Within DFT-HSE06, Pca2₁ ZrO2 with 9.38% Ca on cation sites, compensated by vacancies on 4.69% of O sites (stress-free, one quasi-random Zr29Ca3O61 cell, single domain, axis 1 the long one and 3 along the polarization as counted from fluorite) (remark: not checked against measurements; the polar phase is strongly distorted) is found to have a piezoelectric coefficient e31 of 4.35 C m⁻², a piezoelectric coefficient e32 of 0.35 C m⁻², a piezoelectric coefficient e15 of 0.34 C m⁻² and a piezoelectric coefficient e24 of 1.10 C m⁻².
Within DFT-PBEsol, polar orthorhombic ZrO2 (space group Pca2_1) with 6.25% of the cations replaced by Ba and 6.25% by W (stress-free, one quasi-random Zr28Ba2W2O64 cell, single domain, axis 1 the long one and 3 along the polarization as counted from fluorite) (remark: not checked against measurements) is found to have a piezoelectric coefficient e31 of -3.11 C m⁻², a piezoelectric coefficient e32 of -1.91 C m⁻², a piezoelectric coefficient e15 of -0.37 C m⁻² and a piezoelectric coefficient e24 of 0.97 C m⁻².
Within DFT-HSE06, gadolinium- and germanium-doped Pca2_1 ZrO2 with the two dopants on 6.25% and 3.12% of the cation sites respectively and 1.56% of the O sites vacant for charge compensation (stress-free, one quasi-random Zr29Gd2GeO63 cell, single domain, axis 1 the long one and 3 along the polarization as counted from fluorite) (remark: not checked against measurements) is found to have a piezoelectric coefficient e31 of -1.04 C m⁻², a piezoelectric coefficient e32 of -1.37 C m⁻², a piezoelectric coefficient e15 of 0.01 C m⁻² and a piezoelectric coefficient e24 of 0.74 C m⁻².
lanthanum- and titanium-doped Pca2_1 HfO2 with the two dopants on 12.5% and 6.25% of the cation sites respectively and 3.12% of the O sites vacant for charge compensation (stress-free, one quasi-random Hf26La4Ti2O62 cell, single domain, axis 1 the long one and 3 along the polarization as counted from fluorite) was studied in DFT-PBEsol (remark: not checked against measurements; the polar phase is strongly distorted), where its piezoelectric coefficient e31 equals -0.81 C m⁻², its piezoelectric coefficient e32 equals -0.56 C m⁻², its piezoelectric coefficient e15 equals -0.22 C m⁻² and its piezoelectric coefficient e24 equals 0.45 C m⁻².
Within DFT (LDA), polar orthorhombic (Pca21) Hf0.5Zr0.5O2 with Yb on 12.5% of the cation sites and compensating vacancies on 3.12% of the O sites (stress-free, one quasi-random Hf14Zr14Yb4O62 cell, single domain, axis 1 the long one and 3 along the polarization as counted from fluorite) (remark: not checked against measurements) is found to have a piezoelectric coefficient e31 of 0.70 C m⁻², a piezoelectric coefficient e32 of -1.03 C m⁻², a piezoelectric coefficient e15 of 0.32 C m⁻² and a piezoelectric coefficient e24 of 0.95 C m⁻².
Sc-doped wurtzite AlN with Sc on 45.8% of cation sites (stress-free, one quasi-random Al26Sc22N48 cell, single domain) was studied in DFT-r2SCAN, where its piezoelectric coefficient e31 equals -0.79 C m⁻², its piezoelectric coefficient e15 equals -0.17 C m⁻² and its clamped-film piezoelectric coefficient e31,f equals -3.66 C m⁻².
Pca2₁ Hf0.5Zr0.5O2 with 18.8% Dy on cation sites, compensated by vacancies on 4.69% of O sites (stress-free, one quasi-random Hf13Zr13Dy6O61 cell, single domain, axis 1 the long one and 3 along the polarization as counted from fluorite) was studied in DFT (LDA) (remark: not checked against measurements; the polar phase is strongly distorted; a more distorted form of the stress-free polar phase is lower), where its piezoelectric coefficient e31 equals 2.97 C m⁻², its piezoelectric coefficient e32 equals 0.48 C m⁻², its piezoelectric coefficient e15 equals 0.48 C m⁻² and its piezoelectric coefficient e24 equals 0.77 C m⁻².
lanthanum- and silicon-doped Pca2_1 ZrO2 with the two dopants on 12.5% and 6.25% of the cation sites respectively and 3.12% of the O sites vacant for charge compensation (stress-free, one quasi-random Zr26La4Si2O62 cell, single domain, axis 1 the long one and 3 along the polarization as counted from fluorite) was studied in DFT-PBEsol (remark: not checked against measurements; the polar phase is strongly distorted), where its piezoelectric coefficient e31 equals -2.57 C m⁻², its piezoelectric coefficient e32 equals -1.18 C m⁻², its piezoelectric coefficient e15 equals -0.01 C m⁻² and its piezoelectric coefficient e24 equals 0.74 C m⁻².
GaN (wurtzite), Hf content 18.8% of cation sites, compensating cation vacancies 6.25% of cation sites (stress-free, one quasi-random Ga36Hf9N48 cell, single domain) was studied in DFT-HSE06 (remark: not checked against measurements), where its piezoelectric coefficient e31 equals -0.39 C m⁻², its piezoelectric coefficient e15 equals -0.26 C m⁻² and its clamped-film piezoelectric coefficient e31,f equals -0.87 C m⁻².
Al0.75Sc0.25N (wurtzite), Hf content 6.25% of cation sites, compensating cation vacancies 2.08% of cation sites ((0001) film at +2% biaxial strain, one quasi-random Al32Sc12Hf3N48 cell, single domain) was studied in r²SCAN+rVV10 (remark: not checked against measurements), where its piezoelectric coefficient e31 equals -0.63 C m⁻², its piezoelectric coefficient e15 equals -0.09 C m⁻² and its clamped-film piezoelectric coefficient e31,f equals -3.05 C m⁻².
Pca2₁ HfO2 with 18.8% In on cation sites, compensated by vacancies on 4.69% of O sites (stress-free, one quasi-random Hf26In6O61 cell, single domain, axis 1 the long one and 3 along the polarization as counted from fluorite) was studied in DFT-HSE06 (remark: not checked against measurements; the polar phase is strongly distorted), where its piezoelectric coefficient e31 equals -0.68 C m⁻², its piezoelectric coefficient e32 equals -0.54 C m⁻², its piezoelectric coefficient e15 equals 0.06 C m⁻² and its piezoelectric coefficient e24 equals 0.82 C m⁻².
Within DFT-HSE06, Pca2₁ Hf0.5Zr0.5O2 with 18.8% Y on cation sites, compensated by vacancies on 4.69% of O sites (stress-free, one quasi-random Hf13Zr13Y6O61 cell, single domain, axis 1 the long one and 3 along the polarization as counted from fluorite) (remark: not checked against measurements; the polar phase is strongly distorted; a more distorted form of the stress-free polar phase is lower) is found to have a piezoelectric coefficient e31 of -0.28 C m⁻², a piezoelectric coefficient e32 of -0.71 C m⁻², a piezoelectric coefficient e15 of 0.06 C m⁻² and a piezoelectric coefficient e24 of 0.64 C m⁻².